DFT results

We ran r2SCAN+rVV10 on a surface Ru atom (bonded to 6 Al and 4 Ru, and to Cl and Nb of the adsorbate; 0.2 Å above the adsorbate-free surface's top heavy atom) beside reacted NbCl5 (split into Cl3Nb (on Al and Ru) and 2 × Cl (on Al and Ru)) on bare, unpassivated (110) RuAl (1.00 nm⁻² coverage) (remark: other products may be lower) and found that its minimum bond distance r_min(Ru–Al) is 2.55 Å, its d_max(Ru–Al) is 2.75 Å, its min. Ru-Ru bond distance is 2.96 Å, its longest Ru–Ru bond is 3.12 Å, its r(Ru_surf–Cl_ads) is 2.43 Å and its r(Ru_surf–Nb_ads) is 2.78 Å.